| crystal | symmetry | system | functional | remark | substitution energy [eV] |
|---|---|---|---|---|---|
| Sc2InGaO6 | Cm | Cl substituting for O (next to 1 Ga), 1 in 18 | PBE | - | 3.02 |
| NaLiNb2O6 | R3 | Hg substituting for Li (Hg_Li), on 1 of 4 sublattice sites | PBEsol | - | 4.87 |
| Zn6SSe5 | P1 | N substituting for Se (N_Se) (site 2 of 5), on 1 of 10 sublattice sites | PET-OMAD-S+D3(BJ) (machine-learned potential) | - | 2.06 |
| LaRu3Si2 | P6/mmm | Ba substituting for La (Ba_La), on 1 of 9 sublattice sites | LDA | doubtful: it includes the strain energy of another functional's geometry | 2.29 |
| Ga8Se5S3 | P3m1 | Fe substituting for Ga (site 7 of 8), 1 in 24 | LDA | doubtful: it includes the strain energy of another functional's geometry | 2.41 |
| TeSe | P3221 | I substituting for Se (I_Se), +1.6% (0001) epitaxial strain, dopant fraction 1/12 | PBE+D3(BJ) | - | 0.43 |
| Ge3Si3N8 | P-6 | O substituting for N (O_N) (next to 1 Ge and 2 Si), on 1 of 24 sublattice sites | MACE-MPA-0 (machine-learned potential) | - | -1.89 |
| ZrTaC2 | R-3m | N substituting for C, 1 in 14 | RPBE | doubtful: it includes the strain energy of another functional's geometry | -1.33 |
| rock-salt ZnO | Fm-3m | S substituting for O, 1 in 16 | PBE | - | 2.57 |
| GeSi3 | P-6m2 | P substituting for Si (P_Si) (site 1 of 3), on 1 of 24 sublattice sites | r2SCAN | - | 0.28 |
| Cu3SbSe4 | I-42m | I substituting for Se, 1 in 16 | PET-MAD-S 1.6 (machine-learned potential) | - | 0.29 |
| WMoSe2Te2 | P-6m2 | As substituting for Se, 1 in 8 | rev-vdW-DF2 | - | 1.16 |